| Crystal | Theory | Remark | Result |
|---|---|---|---|
| SiH<sub>3</sub>SiHSiH<sub>3</sub> adsorbate on a Ni/Si-terminated NiSi(010) slab (bulk axes b < a < c) | rev-vdW-DF2 | the surface itself rearranges; a bond is so stretched that an adsorbate may be little more than its pieces; some starts fell apart, so it may be short-lived | shortest adsorbate-to-substrate Si–Ni bond distance 2.24 Å; shortest silicon-silicon bond from adsorbate to surface 2.34 Å; shortest adsorbate-to-substrate H–Si bond distance 1.66 Å; shortest adsorbate-to-substrate H–Ni bond distance 1.66 Å; longest silicon-hydrogen bond length in the adsorbate 1.66 Å |
| SiHF adsorbed on Ni-terminated δ-Ni<sub>2</sub>Si(100) (axes b < a < c) | rev-vdW-DF2 | - | shortest adsorbate-to-substrate Si–Ni bond distance 2.19 Å; shortest silicon-silicon bond from adsorbate to surface 2.81 Å; shortest adsorbate-to-substrate H–Ni bond distance 1.61 Å; internal F-Si bond length of the adsorbate 1.62 Å; internal Si-H bond length of the adsorbate 1.69 Å |